Calculated properties

When the (0001) surface of Rh2Al3 (P-3m1) (10.2 Å film) is calculated with DFT-PBEsol, the WF is 4.5 eV.
When a Ba2Au2Sn(010) slab (Immm) (film thickness 9.6 Å) is calculated with BEEF-vdW, the WF is 3.5 eV.
When a HfZrCuSi4(001) slab (Cmcm) (film thickness 9.1 Å) is calculated with r2SCAN+SOC, the WF is 4.4 eV.
When an Ag4SnSe5(001) slab (I4/m) (film thickness 5.5 Å) is calculated with BEEF-vdW, the WF is 5.7 eV.
When a La4Zn2O(001) slab (I4/mmm) (film thickness 14.6 Å) is calculated with HSE12, the WF is 2.1 eV.
When a Mg3PdAu(010) slab (Cmcm) (film thickness 7.9 Å) is calculated with DFT-r2SCAN, the WF is 3.3 eV.
When a ZrCd(110) slab (P4/nmm) (film thickness 8.7 Å) is calculated with r2SCAN+rVV10, the WF is 3.8 eV.
We ran DFT-r2SCAN on a Hf2RuZn(110) slab (P4/mmm) (film thickness 9.1 Å) and found that its WF is 4.3 eV.
We ran DFT-r2SCAN on the (110) surface of RuFeIr4 (Pmmm) (6.5 Å film) and found that its WF is 5.2 eV.
We ran DFT-r2SCAN on a V3Mo2Pd(110) slab (P4/mmm) (film thickness 8.7 Å) and found that its WF is 4.6 eV.
We ran DFT-HSE06 on an ordered Ag2Te0.5Se2.5(110) slab (I4/m) (film thickness 18.5 Å) and found that its WF is 5.1 eV.
We ran BEEF-vdW on a sheet of SnGeTe3 (P-31m) (2 layers) and found that its WF is 5.2 eV.